Computed values

monoclinic YAuSO (#8) was studied in DFT (LDA) (remark: doubtful: it includes the strain energy of another functional's geometry), where its E_mix (ref. YAuO2 and YAuS2, both R-3m) equals 13.96 meV/atom.